compound & symmetry & system & method & remark & surface energy σ [J/m2] \\
\hline
hexagonal La1 Ni1 Zn1 & P-62m & (10-10) surface plane, slab thickness = 6.2 Å & r2SCAN+rVV10 & doubtful: it includes the strain energy of another functional's geometry & 1.41 \\
hexagonal P1 Ta1 & P-6m2 & (11-20) surface plane, slab thickness = 6.6 Å & PBEsol & - & 2.92 \\
triclinic Al4 Li9 & P-1 & (110) surface plane, slab thickness = 13.0 Å & PET-OMAD-S (machine-learned potential) & - & 0.94 \\
rhombohedral Ga1 In1 O4 Zn1 & R3m & (11-20) surface plane, slab thickness = 8.3 Å & TPSS & doubtful: it includes the strain energy of another functional's geometry & 1.01 \\